Compound; Space group; Case; Theory; Remark; Defect formation enthalpy ΔH_f [eV]
Ga3As2Sb; R3; neutral Ga monovacancy (VGa) (site 4 of 4), 24-atom cell, from the pure elements; PBEsol; doubtful; 2.7
ordered Ga0.5Al0.5Sb; C222; neutral Sb monovacancy (VSb) (site 1 of 2), 24-atom cell, from the pure elements; r2SCAN+D3(BJ); -; 3.6
La2NTe; Cccm; neutral Te monovacancy (VTe), 32-atom cell, from the pure elements; r2SCAN+D3(BJ)-ATM; doubtful: it includes the strain energy of another functional's geometry; 3.9
Sc2Co6B; Fm-3m; neutral Co-on-Sc antisite (CoSc), 36-atom cell, from the pure elements; r2SCAN+rVV10; doubtful: the cells may be in different spin or electronic states, so their differences needn't come from the stated change; -1.1